Simulation summary

crystal; space group; method; states at the Fermi level [per eV per atom]
SrCrCoP2; I-4m2, #119; r2SCAN meta-GGA; 0.42